PET-OMat-S (machine-learned potential) run on WPt3 [I4/mmm], -2.25% biaxial strain in the (001) plane (remark: without LO-TO splitting) finished: top optical phonon = 194 cm⁻¹